| Compound | Space group | Case | Theory | Remark | Result |
|---|---|---|---|---|---|
| cubic CuIrCoSn | F$\bar{4}$3m | - | DFT-r2SCAN | - | electronic density of states near the Fermi level (within about 0.2 eV) 0.485 states/eV per atom; ⟨v$_{F}$⟩ 4.523 10⁵ m/s |
| Rh7Ag | Fm-3m | - | HSE12s | without LO-TO splitting | highest-frequency Γ mode without LO–TO splitting 264 1/cm |
| monoclinic W$_{2}$Mo$_{2}$S$_{2}$Te$_{5}$Se | Cm | ε$_{biax}$ = +1.5% in the (001) plane | rev-vdW-DF2 | - | effective mass of electrons 0.67 m0 |
| monoclinic InBiS$_{2}$ | P2/c | - | DFT-r2SCAN | - | electronic density of states near the Fermi level (within about 0.2 eV) 0.150 states/eV per atom |
| α-Li$_{3}$N | - | ε$_{biax}$ = +1% in the (0001) plane | AM05 | - | E(ε) − E(0) 0.927 meV atom⁻¹; mean in-plane normal stress in the tension-positive convention 1.447 GPa |
| monoclinic ScSbSe$_{3}$ | P2$_{1}$/m | ε$_{biax}$ = -0.8% in the (001) plane | DD-r2SCANH | - | calculated bandgap 1.26 eV |
| BaSrCa2Se8 | P422 | - | DFT-PBEsol | - | hole effective mass (harmonic mean over directions) 0.390 m0 |
| Ca2LiGa3Al4 | P-4m2 | on the lattice of Ca2CuGa3Al4 | vdW-DF3-opt1 | - | electronic density of states near the Fermi level (within about 0.2 eV) 0.232 states/eV per atom |